{"compound": "gaseous ReO3Me", "system": "name: methyltrioxorhenium", "method": "binary-encounter-Bethe (BEB) theory on G0W0 levels//ωB97X-D3(BJ)", "remark": "not checked against measurements", "15 eV total electron ionisation (EI) cross-section [Å²]": 0.746, "20 eV total electron ionisation (EI) cross-section [Å²]": 3.21, "30 eV total electron ionisation (EI) cross-section [Å²]": 6.95, "50 eV total electron ionisation (EI) cross-section [Å²]": 10.5, "70 eV total electron ionisation (EI) cross-section [Å²]": 11.6, "100 eV total electron ionisation (EI) cross-section [Å²]": 11.8}
{"compound": "decomposition of surface-bound SiH3OC(CH3)(CHC(CH3)(O)) to adsorbed acetylacetonate and adsorbed SiH3 on ruthenium (10-11)", "system": "acac: acetylacetonate", "method": "harmonic transition-state theory on optB88-vdW//rev-vdW-DF2", "remark": "the same calculation in rev-vdW-DF2 missed its lab check on barriers; a lower, chelated state may have been missed; the path may rise further; it probably has a faster way to split; only an estimate, as no saddle converged", "decadic logarithm of the forward rate coefficient in s⁻¹ at 200 °C": 12.6, "decadic logarithm of the forward rate coefficient in s⁻¹ at 300 °C": 12.6, "decadic logarithm of the forward rate coefficient in s⁻¹ at 400 °C": 12.7}
{"compound": "α-quartz SiO2(0001) with 9.7 geminal silanols per nm²", "system": "reaction O-H* + WF6 → O-WF5* + HF (first ligand exchange), A_cell = 1.44 nm²", "method": "rev-vdW-DF2//r2SCAN+rVV10", "remark": "not checked against measurements", "adsorption energy E_ads of the reactant (negative = exothermic) [eV]": -0.24, "reaction energy from separated reactants to separated products [eV]": 0.45, "E(separated products) − E(separated reactants) at the best site found [eV]": 0.39, "pre-desorption reaction energy E_rxn (vs. separated reactants) [eV]": 0.67, "gaseous product desorption energy [eV]": -0.22}
{"compound": "vitreous Si4O5N2", "system": "reaction Si-N + HCl → Si-Cl + H-N of one molecule with one Si-N bond, product state for one 1.62 Å Si–N bond chosen for a low-energy transition state, attacked Si bonded to 4 N, leaving N bonded to 2 Si with a bond angle of 142°", "method": "r2SCAN+rVV10", "remark": "a learned potential made the glass; the attacked bond doesn't fully break", "distance of the departing nitrogen atom from the attacked silicon atom [Å]": 1.81, "distance from the molecule-derived Cl to the attacked Si site [Å]": 2.12, "distance d(Cl–H) between the molecule's Cl and the H being transferred [Å]": 3.76, "N(leaving)–H(transferred) distance [Å]": 1.02}
{"compound": "Al1 C1 V2", "space_group": "P63/mmc, No. 194", "system": "interstitial B (B_i), most favorable position, B surrounded by 3 Al and 3 V atoms", "method": "DFT (r2SCAN)", "Bader charge on B [e]": -2.64, "V_Bader(B) [Å³]": 17.7}
{"compound": "ordered Hf0.5Zr0.5O2", "space_group": "Pc, No. 7", "system": "substitutional Y impurity at the Hf site adjacent to an O vacancy (Y_Hf–V_O), polar orthorhombic, layer-by-layer Hf/Zr ordering on (001), defect charge -1, O site (nearest neighbors: 2 Hf at 2.12–2.24 Å, 2 Zr at 2.15–2.26 Å)", "method": "DFT (r2SCAN)", "remark": "such values missed their lab check", "initial-state O 1s BE shift vs. pristine bulk (one atom, 2.2 Å from defect center) [eV]": -0.16, "initial-state O 1s BE shift vs. pristine bulk (one atom, 2.3 Å from defect center) [eV]": -0.29, "initial-state O 1s BE shift vs. pristine bulk (one atom, 2.4 Å from defect center) [eV]": -0.31, "O 1s binding energy shift from the defect-free crystal in the initial-state approximation, for one atom 2.7 Å from the defect centre (lower value of 2 site types at this distance) [eV]": -0.46, "initial-state O 1s core-level shift (CLS, binding-energy scale) from pristine bulk for one atom in the shell 2.7 Å from the defect center, higher in value of the shell's 2 site classes [eV]": 0.01, "initial-state O 1s BE shift vs. pristine bulk (one atom, 2.9 Å from defect center) [eV]": -0.42}
{"compound": "hydroxylated m-HfO2(-111) slab with 2.3 singly coordinated and 2.3 bridge-bonded OH groups per nm² of surface", "system": "surface Hf atom (bonded to 6 O, and to O of the adsorbate; 1.8 Å below the adsorbate-free surface's top heavy atom) beside the adsorbed product of the step O-H* + O-Ti(OiPr)3* → (O)2Ti(OiPr)2* + iPrOH (earlier: Ti(OiPr)4 binds at O-H and loses OiPr as iPrOH), surface concentration Γ = 0.76 nm⁻²", "method": "PBEsol ΔSCF on r2SCAN+rVV10 geometries", "remark": "its lab check passed, but had no case like this; the product may have lower forms; less sure for a transition metal in a compound", "Hf 4f7/2 CLS relative to the substrate component [eV]": 0.05}
{"compound": "AlH3(N(CH3)3) adsorbed on Al-terminated Al3Ti(110) precovered with 17.9 Ti per nm²", "system": "slab cell with a surface area of 1.4 nm²", "method": "rev-vdW-DF2", "remark": "the program warned about an electronic state; an adsorbed state may be short-lived; it may split as it lands", "shortest interfacial Al–Ti bond, adsorbate Al to surface Ti [Å]": 2.75, "shortest interfacial H–Ti bond, adsorbate H to surface Ti [Å]": 1.91, "aluminum–nitrogen bond length in the adsorbate [Å]": 2.18, "maximum C-N bond length within the adsorbate [Å]": 1.49, "maximum Al-H bond length within the adsorbate [Å]": 2.01}